DFT results

glassy Hf$_{0.7}$Si$_{0.3}$O$_x$N$_y$ (N/(N+O) = 0.5) was studied in r2SCAN+rVV10 (remark: a learned potential made the glass), where its harmonic phonon specific heat at 500 K equals 0.353 kJ/(kg K) and its harmonic phonon specific heat at 600 K equals 0.368 kJ/(kg K).
Within r2SCAN+rVV10, glassy Si$_{0.45}$Y$_{0.35}$B$_{0.2}$O$_x$N$_y$ (N/(N+O) = 0.5) (remark: a learned potential made the glass) is found to have a harmonic phonon specific heat at 500 K of 0.718 kJ/(kg K) and a harmonic phonon specific heat at 600 K of 0.760 kJ/(kg K).
glassy Si$_{0.84}$Sr$_{0.16}$O$_x$N$_y$ (N/(N+O) = 0.73) was studied in r2SCAN+rVV10 (remark: a learned potential made the glass), where its harmonic phonon specific heat at 500 K equals 0.812 kJ/(kg K) and its harmonic phonon specific heat at 600 K equals 0.865 kJ/(kg K).
Within r2SCAN+rVV10, glassy Ge$_{39}$Se$_{40}$Te$_{21}$ (remark: a learned potential made the glass) is found to have a harmonic phonon specific heat at 500 K of 0.283 kJ/(kg K) and a harmonic phonon specific heat at 600 K of 0.284 kJ/(kg K).
amorphous Ge50Sn12Te38 was studied in r2SCAN+rVV10 (remark: a learned potential made the glass), where its harmonic phonon specific heat at 100 K equals 0.190 kJ/(kg K), its harmonic phonon specific heat at 150 K equals 0.219 kJ/(kg K), its harmonic phonon specific heat at 200 K equals 0.232 kJ/(kg K), its harmonic phonon specific heat at 250 K equals 0.239 kJ/(kg K), its harmonic phonon specific heat at 300 K equals 0.243 kJ/(kg K) and its harmonic phonon specific heat at 400 K equals 0.246 kJ/(kg K).
glassy Ge$_{50}$Se$_{29}$Te$_{21}$ was studied in r2SCAN+rVV10 (remark: a learned potential made the glass), where its harmonic phonon specific heat at 100 K equals 0.213 kJ/(kg K), its harmonic phonon specific heat at 150 K equals 0.249 kJ/(kg K), its harmonic phonon specific heat at 200 K equals 0.265 kJ/(kg K), its harmonic phonon specific heat at 250 K equals 0.273 kJ/(kg K), its harmonic phonon specific heat at 300 K equals 0.278 kJ/(kg K) and its harmonic phonon specific heat at 400 K equals 0.283 kJ/(kg K).
glassy ZrO$_2$-Y$_2$O$_3$ (29 mol% Y$_2$O$_3$, balance ZrO$_2$) was studied in r2SCAN+rVV10 (remark: a learned potential made the glass), where its harmonic phonon specific heat at 500 K equals 0.529 kJ/(kg K) and its harmonic phonon specific heat at 600 K equals 0.544 kJ/(kg K).
amorphous Co56Fe22Nb17B5 was studied in r2SCAN (remark: a learned potential made the glass), where its harmonic phonon specific heat at 500 K equals 0.391 kJ/(kg K) and its harmonic phonon specific heat at 600 K equals 0.395 kJ/(kg K).
glassy Ge$_{31}$Sb$_{16}$Se$_{53}$ was studied in r2SCAN+rVV10 (remark: a learned potential made the glass), where its harmonic phonon specific heat at 500 K equals 0.293 kJ/(kg K) and its harmonic phonon specific heat at 600 K equals 0.294 kJ/(kg K).
Within r2SCAN+rVV10, glassy Si$_{0.19}$B$_{0.38}$C$_{0.43}$ (2.527 g/cm3) (remark: a learned potential made the glass) is found to have a harmonic phonon specific heat at 100 K of 0.148 kJ/(kg K), a harmonic phonon specific heat at 150 K of 0.332 kJ/(kg K), a harmonic phonon specific heat at 200 K of 0.528 kJ/(kg K), a harmonic phonon specific heat at 250 K of 0.709 kJ/(kg K), a harmonic phonon specific heat at 300 K of 0.867 kJ/(kg K) and a harmonic phonon specific heat at 400 K of 1.11 kJ/(kg K).
glassy Ta$_{0.92}$Zr$_{0.08}$O$_{2.46}$ was studied in r2SCAN+rVV10 (remark: a learned potential made the glass), where its harmonic phonon specific heat at 500 K equals 0.356 kJ/(kg K) and its harmonic phonon specific heat at 600 K equals 0.369 kJ/(kg K).
glassy Nb$_2$O$_5$-TiO$_2$-Ta$_2$O$_5$ (25.9 mol% Nb$_2$O$_5$ and 22.2 mol% Ta$_2$O$_5$, balance TiO$_2$) was studied in r2SCAN+rVV10 (remark: a learned potential made the glass), where its harmonic phonon specific heat at 500 K equals 0.517 kJ/(kg K) and its harmonic phonon specific heat at 600 K equals 0.537 kJ/(kg K).
Within r2SCAN+rVV10, amorphous Sb39Ge5Se56 (remark: a learned potential made the glass) is found to have a harmonic phonon specific heat at 500 K of 0.258 kJ/(kg K) and a harmonic phonon specific heat at 600 K of 0.259 kJ/(kg K).
Within r2SCAN+rVV10, amorphous In38Sn36Al18Hf8 oxide (remark: a learned potential made the glass) is found to have a harmonic phonon specific heat at 100 K of 0.155 kJ/(kg K), a harmonic phonon specific heat at 150 K of 0.235 kJ/(kg K), a harmonic phonon specific heat at 200 K of 0.298 kJ/(kg K), a harmonic phonon specific heat at 250 K of 0.346 kJ/(kg K), a harmonic phonon specific heat at 300 K of 0.382 kJ/(kg K) and a harmonic phonon specific heat at 400 K of 0.427 kJ/(kg K).
Within r2SCAN+rVV10, amorphous Ta73La27 oxide (remark: a learned potential made the glass) is found to have a harmonic phonon specific heat at 100 K of 0.137 kJ/(kg K), a harmonic phonon specific heat at 150 K of 0.195 kJ/(kg K), a harmonic phonon specific heat at 200 K of 0.239 kJ/(kg K), a harmonic phonon specific heat at 250 K of 0.272 kJ/(kg K), a harmonic phonon specific heat at 300 K of 0.297 kJ/(kg K) and a harmonic phonon specific heat at 400 K of 0.330 kJ/(kg K).
Within r2SCAN+rVV10, glassy Ge$_{0.3}$Te$_{0.4}$Se$_{0.3}$ (remark: a learned potential made the glass) is found to have a harmonic phonon specific heat at 100 K of 0.191 kJ/(kg K), a harmonic phonon specific heat at 150 K of 0.221 kJ/(kg K), a harmonic phonon specific heat at 200 K of 0.236 kJ/(kg K), a harmonic phonon specific heat at 250 K of 0.243 kJ/(kg K), a harmonic phonon specific heat at 300 K of 0.248 kJ/(kg K) and a harmonic phonon specific heat at 400 K of 0.252 kJ/(kg K).
Within r2SCAN+rVV10, glassy Si$_{0.78}$La$_{0.22}$O$_x$N$_y$ (N/(N+O) = 0.35) (remark: a learned potential made the glass) is found to have a harmonic phonon specific heat at 100 K of 0.193 kJ/(kg K), a harmonic phonon specific heat at 150 K of 0.299 kJ/(kg K), a harmonic phonon specific heat at 200 K of 0.388 kJ/(kg K), a harmonic phonon specific heat at 250 K of 0.463 kJ/(kg K), a harmonic phonon specific heat at 300 K of 0.526 kJ/(kg K) and a harmonic phonon specific heat at 400 K of 0.618 kJ/(kg K).
glassy SiO$_x$N$_y$ (N/(N+O) = 0.64) was studied in r2SCAN+rVV10 (remark: a learned potential made the glass), where its harmonic phonon specific heat at 100 K equals 0.177 kJ/(kg K), its harmonic phonon specific heat at 150 K equals 0.328 kJ/(kg K), its harmonic phonon specific heat at 200 K equals 0.468 kJ/(kg K), its harmonic phonon specific heat at 250 K equals 0.592 kJ/(kg K), its harmonic phonon specific heat at 300 K equals 0.696 kJ/(kg K) and its harmonic phonon specific heat at 400 K equals 0.854 kJ/(kg K).
Within r2SCAN+rVV10, glassy Al$_2$O$_3$-doped HfO$_2$ (17 mol% Al$_2$O$_3$) (remark: a learned potential made the glass) is found to have a harmonic phonon specific heat at 100 K of 0.123 kJ/(kg K), a harmonic phonon specific heat at 150 K of 0.188 kJ/(kg K), a harmonic phonon specific heat at 200 K of 0.242 kJ/(kg K), a harmonic phonon specific heat at 250 K of 0.284 kJ/(kg K), a harmonic phonon specific heat at 300 K of 0.315 kJ/(kg K) and a harmonic phonon specific heat at 400 K of 0.356 kJ/(kg K).
Within r2SCAN+rVV10, amorphous Ti60Bi40 oxide (remark: a learned potential made the glass) is found to have a harmonic phonon specific heat at 500 K of 0.445 kJ/(kg K) and a harmonic phonon specific heat at 600 K of 0.459 kJ/(kg K).
glassy Si$_{0.43}$Y$_{0.26}$Al$_{0.24}$B$_{0.07}$O$_x$N$_y$ (N/(N+O) = 0.2) was studied in r2SCAN+rVV10 (remark: a learned potential made the glass), where its harmonic phonon specific heat at 500 K equals 0.782 kJ/(kg K) and its harmonic phonon specific heat at 600 K equals 0.826 kJ/(kg K).
glassy SnO$_2$-WO$_3$-Al$_2$O$_3$ (21.7 mol% WO$_3$ and 8.7 mol% Al$_2$O$_3$, balance SnO$_2$) was studied in r2SCAN+rVV10 (remark: a learned potential made the glass), where its harmonic phonon specific heat at 100 K equals 0.156 kJ/(kg K), its harmonic phonon specific heat at 150 K equals 0.232 kJ/(kg K), its harmonic phonon specific heat at 200 K equals 0.293 kJ/(kg K), its harmonic phonon specific heat at 250 K equals 0.339 kJ/(kg K), its harmonic phonon specific heat at 300 K equals 0.375 kJ/(kg K) and its harmonic phonon specific heat at 400 K equals 0.422 kJ/(kg K).
melt-quenched amorphous Ca$_{0.4}$Zr$_{0.4}$Cu$_{0.2}$ was studied in r2SCAN (remark: a learned potential made the glass; the alloy has partly unmixed), where its harmonic phonon specific heat at 100 K equals 0.290 kJ/(kg K), its harmonic phonon specific heat at 150 K equals 0.335 kJ/(kg K), its harmonic phonon specific heat at 200 K equals 0.355 kJ/(kg K), its harmonic phonon specific heat at 250 K equals 0.364 kJ/(kg K), its harmonic phonon specific heat at 300 K equals 0.370 kJ/(kg K) and its harmonic phonon specific heat at 400 K equals 0.375 kJ/(kg K).
Within r2SCAN+rVV10, glassy ZrO$_2$-TiO$_2$-Ta$_2$O$_5$ (26 mol% TiO$_2$ and 4.2 mol% Ta$_2$O$_5$, balance ZrO$_2$) (remark: a learned potential made the glass) is found to have a harmonic phonon specific heat at 500 K of 0.560 kJ/(kg K) and a harmonic phonon specific heat at 600 K of 0.580 kJ/(kg K).
Within r2SCAN+rVV10, amorphous C44B35Si21 at 2.629 g/cm³ (remark: a learned potential made the glass) is found to have a harmonic phonon specific heat at 100 K of 0.147 kJ/(kg K), a harmonic phonon specific heat at 150 K of 0.325 kJ/(kg K), a harmonic phonon specific heat at 200 K of 0.513 kJ/(kg K), a harmonic phonon specific heat at 250 K of 0.689 kJ/(kg K), a harmonic phonon specific heat at 300 K of 0.843 kJ/(kg K) and a harmonic phonon specific heat at 400 K of 1.08 kJ/(kg K).
glassy Ta$_2$O$_5$-Al$_2$O$_3$-BaO (24.3 mol% Al$_2$O$_3$ and 19.8 mol% BaO, balance Ta$_2$O$_5$) was studied in r2SCAN+rVV10 (remark: a learned potential made the glass), where its harmonic phonon specific heat at 500 K equals 0.398 kJ/(kg K) and its harmonic phonon specific heat at 600 K equals 0.414 kJ/(kg K).
Within r2SCAN+rVV10, glassy Ta$_2$O$_5$-Al$_2$O$_3$-ZrO$_2$ (27.6 mol% ZrO$_2$ and 13.8 mol% Al$_2$O$_3$, balance Ta$_2$O$_5$) (remark: a learned potential made the glass) is found to have a harmonic phonon specific heat at 100 K of 0.136 kJ/(kg K), a harmonic phonon specific heat at 150 K of 0.204 kJ/(kg K), a harmonic phonon specific heat at 200 K of 0.258 kJ/(kg K), a harmonic phonon specific heat at 250 K of 0.300 kJ/(kg K), a harmonic phonon specific heat at 300 K of 0.332 kJ/(kg K) and a harmonic phonon specific heat at 400 K of 0.374 kJ/(kg K).
Within r2SCAN+rVV10, amorphous B53Si47 oxynitride with 32% N (remark: a learned potential made the glass; the cells have voids) is found to have a harmonic phonon specific heat at 100 K of 0.259 kJ/(kg K), a harmonic phonon specific heat at 150 K of 0.414 kJ/(kg K), a harmonic phonon specific heat at 200 K of 0.555 kJ/(kg K), a harmonic phonon specific heat at 250 K of 0.680 kJ/(kg K), a harmonic phonon specific heat at 300 K of 0.789 kJ/(kg K) and a harmonic phonon specific heat at 400 K of 0.963 kJ/(kg K).
Within r2SCAN+rVV10, glassy Si$_{0.81}$Al$_{0.19}$O$_{1.905}$ (remark: a learned potential made the glass) is found to have a harmonic phonon specific heat at 500 K of 0.976 kJ/(kg K) and a harmonic phonon specific heat at 600 K of 1.04 kJ/(kg K).
glassy Ta$_{0.82}$Zr$_{0.1}$Si$_{0.08}$O$_{2.41}$ was studied in r2SCAN+rVV10 (remark: a learned potential made the glass), where its harmonic phonon specific heat at 100 K equals 0.136 kJ/(kg K), its harmonic phonon specific heat at 150 K equals 0.199 kJ/(kg K), its harmonic phonon specific heat at 200 K equals 0.248 kJ/(kg K), its harmonic phonon specific heat at 250 K equals 0.285 kJ/(kg K), its harmonic phonon specific heat at 300 K equals 0.313 kJ/(kg K) and its harmonic phonon specific heat at 400 K equals 0.351 kJ/(kg K).
Within r2SCAN+rVV10, glassy Ga$_{22}$Ge$_{15}$Se$_{63}$ (remark: a learned potential made the glass) is found to have a harmonic phonon specific heat at 100 K of 0.219 kJ/(kg K), a harmonic phonon specific heat at 150 K of 0.267 kJ/(kg K), a harmonic phonon specific heat at 200 K of 0.290 kJ/(kg K), a harmonic phonon specific heat at 250 K of 0.302 kJ/(kg K), a harmonic phonon specific heat at 300 K of 0.310 kJ/(kg K) and a harmonic phonon specific heat at 400 K of 0.318 kJ/(kg K).
Within r2SCAN+rVV10, glassy SiO$_2$-B$_2$O$_3$ (25 mol% B$_2$O$_3$, balance SiO$_2$) (remark: a learned potential made the glass) is found to have a harmonic phonon specific heat at 500 K of 1.05 kJ/(kg K) and a harmonic phonon specific heat at 600 K of 1.13 kJ/(kg K).